Calculated properties

Formula & Symmetry & Theory & Volume [Å³/atom] \\
\hline
CaYMn$_2$O$_6$ & Pmn2$_1$ & r²SCAN+U & 10.8 \\
Mn$_2$Pd$_5$Si & Pbam & r²SCAN & 14.5 \\
RbYCuCl5 & C2/c & r²SCAN+rVV10 & 28.3 \\
YPt$_6$Ge & P4/mmm & r²SCAN & 16.2 \\
Ca$_2$Ni$_3$Ge & P6$_3$/mmc & r²SCAN & 15.9 \\
C$_{21}$H$_{14}$INO$_2$S & P$\bar{1}$ & r²SCAN+rVV10 & 11.2 \\
Pd$_5$B & Cm & r²SCAN & 13.7 \\
Ba$_2$PuTaO$_6$ & C2/m & r²SCAN+U & 15.8 \\
Ca$_3$Rh$_2$As$_4$ & C2/m & r²SCAN & 20.8 \\
LaRh2B2N & I4/mmm & r²SCAN & 12.6 \\
Rb3VO3S & P21/m & r²SCAN & 22.9 \\
Pd$_8$Sn$_2$As & P4/mmm & r²SCAN & 16.1 \\
Np$_2$AsH$_2$S & P$\bar{3}$m1 & r²SCAN & 16.6 \\
Y5Pd2 & C2/c & r²SCAN & 27.5 \\
Sr$_3$SeS$_2$ & Immm & r²SCAN+rVV10 & 28.3 \\
MoMn5Co6 & Immm & r²SCAN & 12.0 \\
RbPu$_2$F$_8$ & C2/m & r²SCAN & 15.6 \\
LaNi2GeN & Cmcm & r²SCAN & 14.6 \\
Sc2Pd2Si3 & Cmcm & r²SCAN & 16.4 \\
NaSrPO$_4$ & Pnma & r²SCAN & 13.3 \\
Sr2Ru3B5 & C2 & r²SCAN & 14.5 \\
MnFeRu$_4$Ga$_2$ & P4/mmm & r²SCAN & 13.2 \\
BaSr(CO$_3$)$_2$ & C2/c & r²SCAN & 14.6 \\
SrCa$_2$V$_2$O$_8$ & R$\bar{3}$m & r²SCAN & 13.1 \\
Na5HgF8 & I-4 & r²SCAN & 12.0 \\
ZrPt$_2$Si$_2$ & P4/nmm & r²SCAN & 16.1 \\
La$_4$PCl$_5$ & C2/m & r²SCAN+rVV10 & 29.6 \\
K$_3$AsO$_3$Se & P2$_1$/m & r²SCAN & 22.0 \\
Ag2CuMnO4 & P2/m & r²SCAN+U & 11.9 \\
La$_5$MgIn$_4$ & P4/mmm & r²SCAN & 31.2 \\
RbTmHgTe3 & Cmcm & r²SCAN+rVV10 & 34.2 \\
ZrMoCr$_4$ & F$\bar{4}$3m & r²SCAN & 14.1 \\